Computed values

At the r2SCAN+rVV10 level, the band of the O-H stretch of hydrogen-bonded OH bonded to Si (one mode per cell) at the reacting site after the step O-HfCl3* + NH3 → O-HfCl2(NH2)* + HCl (earlier: HfCl4 binds at O-H and loses Cl as HCl) on α-cristobalite SiO2(101) surface with 4.9 single silanol groups per nm² (1.6 nm² cell) (remark: not checked against measurements; the product may have lower forms) shows an IR intensity per cell from the dynamic dipole normal to the surface of 310 km/mol. At the DFT (PBEsol) level, the band of the Si-H stretch of SiH bonded to three Si (one mode per cell) at the reacting site before the step SiH2Cl* → SiH* + HCl(g) (at two bonded surface atoms (Ge-SiH2Cl and Ge-H)) on otherwise H-terminated Si(110) (1.3 nm² cell) (remark: not checked against measurements; rough, from few k-points) shows an infrared intensity per cell, sum of the two in-plane polarizations of 150 km/mol.